DFT results

* Mg4HgS5 (I-4, No. 82), gap: HSE06: the Bethe-Salpeter equation (on r²SCAN's bands, from HSE06's gap) optical gap (first bright exciton, based on the HSE06 fundamental gap) 3.17 eV
* wolframite InNbO4, gap: HSE06: the Bethe-Salpeter equation (on r²SCAN's bands, from HSE06's gap) optical gap (first bright exciton, based on the HSE06 fundamental gap) 4.29 eV
* double perovskite La2MgTiO6, gap: HSE06: the Bethe-Salpeter equation (on r²SCAN's bands, from HSE06's gap) optical gap (first bright exciton, based on the HSE06 fundamental gap) 4.22 eV
* Sr23Hf4SnO32 (Cmmm), gap: HSE06: the Bethe-Salpeter equation (on r²SCAN's bands, from HSE06's gap) optical gap (first bright exciton, based on the HSE06 fundamental gap) 2.74 eV
* Ruddlesden–Popper Ba3Zr2O7, gap: HSE06: the Bethe-Salpeter equation (on r²SCAN's bands, from HSE06's gap) optical gap (first bright exciton, based on the HSE06 fundamental gap) 4.57 eV
* RbAlI3 (P21/c, No. 14), gap: HSE06: the Bethe-Salpeter equation (on r²SCAN's bands, from HSE06's gap) optical gap (first bright exciton, based on the HSE06 fundamental gap) 2.91 eV
* BaW2O6(TeO3) (Pnma, No. 62), gap: HSE06: the Bethe-Salpeter equation (on r²SCAN's bands, from HSE06's gap) optical gap (first bright exciton, based on the HSE06 fundamental gap) 3.78 eV